Simulation summary

According to TM, Ta3WAs4 (tantalum tungsten arsenide) (Cc, #9) (remark: doubtful: it includes the strain energy of another functional's geometry) has a formation energy per atom of -0.44 eV per atom.
At the optB88-vdW level, intermetallic IrRu7 (Fm-3m, #225) shows a formation energy per atom of 0.06 eV per atom.
According to r2SCAN-L, CuAu2Sb (copper gold antimonide) (Pmmm, #47) has a formation energy per atom of 0.18 eV per atom.
At the optB86b-vdW level, intermetallic TiAu2 (P6/mmm, #191) shows a formation energy per atom of -0.34 eV per atom.
According to hybrid DFT (HSE06), LaLuSb2 (lanthanum lutetium antimonide) (P4/mmm, #123) (remark: doubtful: it includes the strain energy of another functional's geometry) has a formation energy per atom of -1.32 eV per atom.
According to AM05, PbSnS3 (lead tin sulfide) (Cmcm, #63) (remark: doubtful: it includes the strain energy of another functional's geometry) has a formation energy per atom of -0.38 eV per atom.
At the DFT (r2SCAN) level, La2Co2PbGe3Si2 (Cm, #8) shows a formation energy per atom of -0.47 eV per atom.
According to DFT (PBEsol), Ag3BiO4 (silver bismuth oxide) (I-42m, #121) has a formation energy per atom of -0.25 eV per atom.
According to DFT-LDA, ordered W0.5Mo0.5Co4Al (P3m1, #156) (remark: doubtful: it includes the strain energy of another functional's geometry) has a formation energy per atom of -0.17 eV per atom.
According to DFT (PBEsol), PtPdNiSi3 (platinum palladium nickel silicide) (Pm, #6) has a formation energy per atom of -0.57 eV per atom.
According to DFT-LDA, RuPtCuAl6 (P4mm) (remark: doubtful: it includes the strain energy of another functional's geometry) has a formation energy per atom of -0.39 eV per atom.
At the AM05 level, intermetallic MnCo4Al2In (Pmmm, #47) (remark: doubtful: it includes the strain energy of another functional's geometry) shows a formation energy per atom of -0.22 eV per atom.
At the hybrid DFT (HSE06) level, SrCaNI (P-6m2) (P3m1 order with 0% unlike pairs) shows a formation energy per atom of -1.22 eV per atom.
At the DFT (r2SCAN) level, ordered Sn0.2Si0.8 (Imm2, #44) shows a formation energy per atom of 0.10 eV per atom.
According to hybrid DFT (HSE06), intermetallic RuCuAl4 (C2/m, #12) (remark: doubtful: it includes the strain energy of another functional's geometry) has a formation energy per atom of -0.45 eV per atom.
According to DFT (PBEsol), B20 cobalt monogermanide (remark: doubtful: it includes the strain energy of another functional's geometry) has a formation energy per atom of -0.24 eV per atom.
According to BEEF-vdW, MgCd5S4Te2 (P3m1, #156) has a formation energy per atom of -0.67 eV per atom.
According to DFT (PBEsol), Ba2ZnMoO6 (barium zinc molybdenum oxide) (Fm-3m, #225) has a formation energy per atom of -2.48 eV per atom.
According to DFT-LDA, C2N2Te3 (Pnma, #62) (remark: doubtful: it includes the strain energy of another functional's geometry) has a formation energy per atom of 0.66 eV per atom.
According to MACE-MPA-0 (machine-learned potential), Ca4AgSnN2 (calcium silver tin nitride) (Amm2, #38) has a formation energy per atom of -0.73 eV per atom.
According to hybrid DFT (HSE06), Sb3Al2P4As (R3m) (remark: doubtful: it includes the strain energy of another functional's geometry) has a formation energy per atom of -0.07 eV per atom.
According to MACE-MPA-0 (machine-learned potential), As2O2Se (I4/mmm, #139) has a formation energy per atom of -0.55 eV per atom.
At the DFT (r2SCAN) level, Mn2Rh3Ge (manganese rhodium germanide) (P63/mmc, #194) (remark: not the ground state) shows a formation energy per atom of -0.33 eV per atom.
According to PET-OMat-S (machine-learned potential), intermetallic VCo3Ni2 (C2/m, #12) has a formation energy per atom of -0.08 eV per atom.